Calculated properties

Task: estimate the DFT (r2SCAN) result for the H–vacancy complex (H_i–Va_S) in zinc-blende ZnS [F-43m] (charge -1, C2v symmetry, local vibrational mode: the highest of 3, an asymmetric Zn-H-Zn stretch) (remark: the cell may be too small; rough, as the stretch pulls hard on its neighbours).
Answer: H→D isotope shift of the defect's harmonic vibrational frequency -439.0 1/cm and ratio of harmonic wavenumbers before and after replacing the H atom in the defect with deuterium 1.409

Q: What does CCSD(T)//ωB97X-D3(BJ) give for the gas-phase abstraction Al(CH3CH(CH3)O)(CH3)2 + CF3 -> Al(CH3C(CH3)O)(CH3)2 + CHF3?
A: The enthalpy of reaction at 298 K is -56.3 kJ/mol.

Task: estimate the DFT (PBEsol) result for planar-constrained hexagonal h-ZnO with 25% of the cations replaced by Ca (film constrained in plane to the (0001) net of the wurtzite phase, equibiaxial strain +2%, alloy modeled by one Zn36Ca12O48 SQS) (remark: the same calculation in HSE06 missed its lab check).
Answer: calculated VBM–CBM gap (counting any defect levels) 1.6 eV

Q: What does hybrid DFT (HSE06) give for O_i defect in amorphous Ga-Zn oxide, cation ratio Ga:Zn = 1:2 (site that relaxes to a peroxide ion in charge state 0, with one O bonded to two Ga at 1.94 and 1.94 Å and the second O to two Zn at 2.05 and 2.06 Å) (remark: a learned potential made the glass; not checked against measurements, and a related check on crystals missed; a single hole may be bound too weakly; one site in one model)?
A: The (0/-1) CTL below the CBM is 1.33 eV and the acceptor ionization energy (0/-1) is 1.46 eV.

Q: What does hybrid DFT (HSE06) give for N on O's site next to Na on Zn's site in wurtzite ZnO [P63mc] (charge +2, spin 1, about C1 symmetry, nucleus: O with 4 Zn at 1.93 to 1.98 Å, 3.15 Å from the atom with the most spin)?
A: The ¹⁷O principal hyperfine coupling constant (smallest in magnitude) is -2.20 MHz, the intermediate-magnitude principal value of the ¹⁷O hyperfine tensor is -2.26 MHz, the largest-magnitude principal value of the ¹⁷O hyperfine tensor is -6.63 MHz and the core spin-polarisation contribution to A_iso(¹⁷O) is 0.98 MHz.

Task: estimate the r2SCAN+rVV10 result for a shorted metal-ferroelectric-metal structure of Pca2_1 Hf0.5Zr0.5O2(001) with O-terminated IrO2(100) as top and bottom electrodes (8 cation planes thick, ordered alloy, rutile IrO2 strained to fit the film, abrupt single-domain model, polarization counted from cubic fluorite, with 1 O removed for each outermost cation at its top interface, polarized toward the top interface) (remark: not checked against measurements; some inner layers became tetragonal or distorted; an electrode reconstructed; the reference film became distorted at an interface; includes any change in the interface's reconstruction).
Answer: energy relative to the stoichiometric interface (O2 reference at 0 K, uncorrected) 3.67 eV per O removed

Q: What does r2SCAN on HSE06 geometries give for Sc on Hf's site next to Si on Hf's site in HfO2 [Pca21] (charge -2, spin 1/2, about C1 symmetry, nucleus: Si with 3 O at 1.68 to 1.70 Å, part of the defect and with the most spin) (remark: the electron may be partly the host's own; the isotropic part lacks core polarization)?
A: The isotropic hyperfine constant a(²⁹Si) is -1676 MHz and the axial spin-dipolar term b of the ²⁹Si A-tensor (A∥ = a_iso + 2b) is -58.6 MHz.

Task: estimate the RPBE result for diffusive transport of magnesium along the Σ3[1-10](111) symmetric tilt GB in copper (fcc) (remark: the same calculation in r2SCAN missed its lab check).
Answer: segregation energy relative to the most stable site in bulk Cu (negative = favourable) 0.00 eV

Task: estimate the r2SCAN+rVV10 result for the etch step (*Ge)2(*GeI)GeI + Br(g) → (*Ge)2GeIBr + *GeI• (Br• breaking the Ge-Ge dimer bond) on germanium (100)-(2×1) with a single iodine on each dimer atom (surface area of 1.28 nm² per cell) (remark: this method missed its lab check on barriers; a ligand bridges two atoms, which the equation doesn't show; its electronic state is in doubt; semilocal DFT tends to lower or remove radicals' barriers; the etchant has already bound at the start; the saddle may be that of another motion).
Answer: E_a,overall (largest rise from any state to a later one) 0.28 eV

Q: What does r2SCAN+rVV10 give for the reaction HfCl3* + F* → Hf vacancy + HfFCl3(g) at a top Hf atom (originally bonded to 6 F; already out on the surface, 6.3 Å from its lattice site) on fluorinated m-HfO2(-111), F areal density 18.3 × 10¹⁴ cm⁻² (rebuilt surface, 1.31 nm² simulation cell) (remark: not checked against measurements; the surface has many rebuilt forms, and lower ones may exist; the surface is metastable, as it has a lower form)?
A: The energy to desorb the etch product is 2.43 eV.

Q: What does r2SCAN+rVV10 give for the band of the Si-O stretch of O bonded to three Al and Si (mixed with the symmetric Al-O stretch of O bonded to three Al and Si; one mode per cell) at the reacting site after the step SiMe3Cl → SiMe3* + Cl* on pristine α-Al2O3(0001) (in-plane cell area of 1.4 nm²) (remark: such values missed their lab check in r2SCAN+rVV10; other bonds also changed, which the equation doesn't show; the product may have lower forms)?
A: The harmonic vibrational wavenumber ν̃ is 770 1/cm and the vibrational wavenumber in the harmonic approximation with hydrogen exchanged for deuterium is 778 1/cm.

Task: estimate the r2SCAN+rVV10 result for the reaction Ge-S + HBr → Ge-Br + H-S of one molecule with one Ge-S bond in glassy GeS2 (one representative site, d(Ge–S) = 2.27 Å, ∠Ge–S–Ge = 82°, attacked Ge bound to 4 S, leaving S to 2 Ge) (remark: a learned potential made the glass).
Answer: zero-point contribution to the precursor-state energy (referenced to the gas-phase molecule and pristine glass) 0.04 eV and reaction-energy zero-point correction ΔZPE (free gas and pristine glass as reference) 0.08 eV